Formula & Space group & System & Theory & Remark & Result \\
\hline
In$_2$GaAlN$_4$ & P2$_1$, no. 4 & - & GFN1-xTB (tight binding) & - & lowest optical phonon at the zone centre (negative if imaginary) 69.22 cm⁻¹ \\
Au6CdZrSe6 & R3 & - & DFT-PBE & - & lowest optical phonon at the zone centre (negative if imaginary) 20.69 cm⁻¹ \\
monteponite (cadmium oxide) & - & +1.6% [110] uniaxial strain & DFT-r2SCAN & - & lowest optical phonon at the zone centre (negative if imaginary) 252.0 cm⁻¹ \\
Co2Pd2SiGe & P-6m2 & - & PET-OMat-S (machine-learned potential) & not the ground state & lowest optical phonon at the zone centre (negative if imaginary) 66.88 cm⁻¹ \\
KMgBO$_3$ & P6$_3$/mmc, no. 194 & - & DFT-PBEsol & - & lowest optical phonon at the zone centre (negative if imaginary) 123.3 cm⁻¹; mean electronic relative permittivity 2.880; long-wavelength refractive index (mean over directions) 1.697; birefringence (extraordinary less ordinary index) -0.074 \\
Mn2PCl & P3m1 & - & PET-OMat-S (machine-learned potential) & not the ground state; doubtful: it relaxed to a cell whose proportions differ from the given one's by over 8% & lowest optical phonon at the zone centre (negative if imaginary) 67.64 cm⁻¹ \\
TaNbP$_2$ & Imm2, no. 44 & -3% equibiaxial strain in (010), other strain components zero & PET-MAD-S 1.6 (machine-learned potential) & - & lowest optical phonon at the zone centre (negative if imaginary) 164.6 cm⁻¹ \\
GaAlNAs & Pmc2$_1$, no. 26 & - & MACE-MPA-0 (machine-learned potential) & doubtful: it relaxed to a cell whose proportions differ from the given one's by over 8% & lowest optical phonon at the zone centre (negative if imaginary) 85.83 cm⁻¹ \\